Simulation summary

Crystal; Space group; Functional; Formation energy [eV/atom]
Na3AuB3H3; Im-3; DFT-r2SCAN; -0.22